Simulation summary

crystal; space group; case; functional; remark; result
IrAl; Pm3̄m; unsupported (100) film with a thickness of 0.45 nm, made, 3 atomic layers, Al-terminated on both sides, T = 300 K, transport along [010]; RPBE on rescaled r2SCAN geometries; not checked against measurements; "ballistic Landauer conductance per unit width at μ − EF = -0.2 eV 4.65 G₀/nm; ballistic Landauer conductance per unit width at μ − EF = -0.1 eV 5.21 G₀/nm; ballistic Landauer conductance per unit width at μ − EF = +0.1 eV 6.74 G₀/nm; ballistic Landauer conductance per unit width at μ − EF = +0.2 eV 7.00 G₀/nm"
MoP; P6̄m2; unsupported (0001) film with a thickness of 0.48 nm, made, 3 atomic layers, P-terminated on both sides, T = 300 K, transport along [112̄0]; PBEsol on rescaled r2SCAN geometries; "not checked against measurements; a lower magnetic state may have been missed"; "conductance per unit width in the ballistic limit 7.94 G₀/nm; Sharvin conductance per unit cross section GSh/A 1.30 ×10¹⁵ S/m²; ballistic G/A as a fraction of the bulk value 2.07; CRTA conductivity divided by the bulk value at identical τ 1.20"
NiAl; Pm3̄m; unsupported (111) film with a thickness of 0.74 nm, made, thickness 9 atomic layers, two Al-terminated surfaces, plus an ordered top-side N adlayer, areal density 7.1 at./nm², T = 300 K, I ∥ [101̄]; PBEsol on rescaled r2SCAN geometries; not checked against measurements; "ballistic Landauer conductance per unit width at μ − EF = -0.2 eV 3.52 G₀/nm; ballistic Landauer conductance per unit width at μ − EF = -0.1 eV 4.24 G₀/nm; ballistic Landauer conductance per unit width at μ − EF = +0.1 eV 4.79 G₀/nm; ballistic Landauer conductance per unit width at μ − EF = +0.2 eV 4.34 G₀/nm"
Au; Fm3̄m; unsupported (100) film with a thickness of 0.41 nm, made, thickness 2 ML, temperature 300 K, current direction [001]; RPBE on rescaled r2SCAN geometries; not checked against measurements; "conductance per unit width in the ballistic limit 5.35 G₀/nm; Sharvin conductance per unit cross section GSh/A 0.987 ×10¹⁵ S/m²; ballistic G/A as a fraction of the bulk value 1.18; CRTA conductivity divided by the bulk value at identical τ 1.12"
Ir; Fm3̄m; unsupported (110) film with a thickness of 3 nm, made, thickness 22 ML, temperature 300 K, current direction [11̄0]; PBEsol on rescaled r2SCAN geometries; not checked against measurements; "ballistic Landauer conductance per unit width at μ − EF = -0.2 eV 57.6 G₀/nm; ballistic Landauer conductance per unit width at μ − EF = -0.1 eV 58.5 G₀/nm; ballistic Landauer conductance per unit width at μ − EF = +0.1 eV 61.6 G₀/nm; ballistic Landauer conductance per unit width at μ − EF = +0.2 eV 62.7 G₀/nm"
Co; Fm3̄m; unsupported (111) film with a thickness of 1.4 nm, made, thickness 7 ML, temperature 300 K, current direction [12̄1]; RPBE on rescaled PBEsol geometries; not checked against measurements; "conductance per unit width in the ballistic limit 22.9 G₀/nm; Sharvin conductance per unit cross section GSh/A 1.23 ×10¹⁵ S/m²; ballistic G/A as a fraction of the bulk value 0.773; CRTA conductivity divided by the bulk value at identical τ 0.814; percentage of ballistic conductance carried by majority-spin electrons 39 %"
Ta; Im3̄m; unsupported (110) film with a thickness of 3.04 nm, made, thickness 13 ML, temperature 300 K, current direction [001]; RPBE on rescaled r2SCAN geometries; "not checked against measurements; a lower magnetic state may have been missed"; "conductance per unit width in the ballistic limit 63.5 G₀/nm; Sharvin conductance per unit cross section GSh/A 1.60 ×10¹⁵ S/m²; ballistic G/A as a fraction of the bulk value 0.921; CRTA conductivity divided by the bulk value at identical τ 0.850"
CuAl₂; I4/mcm; unsupported (110) film with a thickness of 0.99 nm, made, 9-layer slab, Al-terminated on both sides, outermost Al–Al interlayer spacing 1.35 Å before relaxation, ordered F adlayer on the top surface at 4.9 atoms/nm², transport along [001] at 300 K; RPBE on rescaled r2SCAN geometries; not checked against measurements; "conductance per unit width in the ballistic limit 7.33 G₀/nm; Sharvin conductance per unit cross section GSh/A 0.563 ×10¹⁵ S/m²; ballistic G/A as a fraction of the bulk value 0.499; CRTA conductivity divided by the bulk value at identical τ 0.281; ballistic conductance normalized to the clean-film value in the same crystallographic direction 0.625"
RhAl; Pm-3m; free-standing 1.12 nm thick (111) film, 13 atomic layers, both faces Al-terminated, 300 K, current along [10-1]; RPBE on rescaled r2SCAN geometries; not checked against measurements; "conductance per unit width in the ballistic limit 8.29 G₀/nm; Sharvin conductance per unit cross section GSh/A 0.567 ×10¹⁵ S/m²; ballistic G/A as a fraction of the bulk value 1.35; CRTA conductivity divided by the bulk value at identical τ 0.906"
CoSi₂; Fm3̄m; unsupported (110) film with a thickness of 0.75 nm, made, 4-atomic-layer slab, ordered N adsorption on the top side at a coverage of 5 × 10¹⁴ atoms/cm², conduction along [11̄0] at 300 K; RPBE on rescaled r2SCAN geometries; not checked against measurements; "conductance per unit width in the ballistic limit 5.01 G₀/nm; Sharvin conductance per unit cross section GSh/A 0.510 ×10¹⁵ S/m²; ballistic G/A as a fraction of the bulk value 0.651; CRTA conductivity divided by the bulk value at identical τ 0.434; ballistic conductance normalized to the clean-film value in the same crystallographic direction 0.699"
Ru; P6₃/mmc; unsupported (112̄0) film with a thickness of 0.41 nm, made, thickness 3 ML, temperature 300 K, current direction [0001]; PBEsol + non-self-consistent spin-orbit coupling on rescaled r2SCAN geometries; "not checked against measurements; functionals differ widely on its moments"; "conductance per unit width in the ballistic limit 6.09 G₀/nm; Sharvin conductance per unit cross section GSh/A 1.17 ×10¹⁵ S/m²; ballistic G/A as a fraction of the bulk value 0.704; CRTA conductivity divided by the bulk value at identical τ 0.367"
RuAl; Pm3̄m; unsupported (110) film with a thickness of 2.32 nm, made, thickness 11 ML, temperature 300 K, current direction [001]; r²SCAN; "not checked against measurements; magnetic here, unlike the bulk, perhaps spuriously; functionals differ widely on its moments"; "ballistic Landauer conductance per unit width at μ − EF = -0.2 eV 37.5 G₀/nm; ballistic Landauer conductance per unit width at μ − EF = -0.1 eV 35.9 G₀/nm; ballistic Landauer conductance per unit width at μ − EF = +0.1 eV 32.6 G₀/nm; ballistic Landauer conductance per unit width at μ − EF = +0.2 eV 29.0 G₀/nm"
Al₃Sc; Pm3̄m; unsupported (111) film with a thickness of 4.95 nm, made, thickness 21 ML, temperature 300 K, current direction [12̄1]; RPBE on rescaled r2SCAN geometries; not checked against measurements; "conductance per unit width in the ballistic limit 25.2 G₀/nm; Sharvin conductance per unit cross section GSh/A 0.389 ×10¹⁵ S/m²; ballistic G/A as a fraction of the bulk value 0.700; CRTA conductivity divided by the bulk value at identical τ 0.530"
Rh; Fm3̄m; unsupported (111) film with a thickness of 0.66 nm, made, thickness 3 ML, temperature 300 K, current direction [101̄]; PBEsol on rescaled r2SCAN geometries; not checked against measurements; "conductance per unit width in the ballistic limit 17.9 G₀/nm; Sharvin conductance per unit cross section GSh/A 2.12 ×10¹⁵ S/m²; ballistic G/A as a fraction of the bulk value 0.910; CRTA conductivity divided by the bulk value at identical τ 0.682"
MoSi₂; I4/mmm; unsupported (001) film with a thickness of 1.17 nm, made, 9 atomic layers thick, terminated on each side by Si 1.29 Å above the next Mo plane before relaxation, ordered top-side H adsorption at 9.7×10¹⁴ atoms/cm², [110] transport at 300 K; PBEsol on rescaled r2SCAN geometries; not checked against measurements; "ballistic Landauer conductance per unit width at μ − EF = -0.2 eV 5.29 G₀/nm; ballistic Landauer conductance per unit width at μ − EF = -0.1 eV 5.26 G₀/nm; ballistic Landauer conductance per unit width at μ − EF = +0.1 eV 5.91 G₀/nm; ballistic Landauer conductance per unit width at μ − EF = +0.2 eV 5.67 G₀/nm"
CoAl; Pm3̄m; unsupported (110) film with a thickness of 1.2 nm, made, 6-atomic-layer slab, ordered Cl adsorption on the top side at a coverage of 8.9 × 10¹⁴ atoms/cm², conduction along [001] at 300 K; r2SCAN on rescaled PBEsol geometries; "not checked against measurements; the adsorbed atoms are so close that they probably repel and overlap"; "ballistic Landauer conductance per unit width at μ − EF = -0.2 eV 11.1 G₀/nm; ballistic Landauer conductance per unit width at μ − EF = -0.1 eV 10.3 G₀/nm; ballistic Landauer conductance per unit width at μ − EF = +0.1 eV 7.68 G₀/nm; ballistic Landauer conductance per unit width at μ − EF = +0.2 eV 7.91 G₀/nm"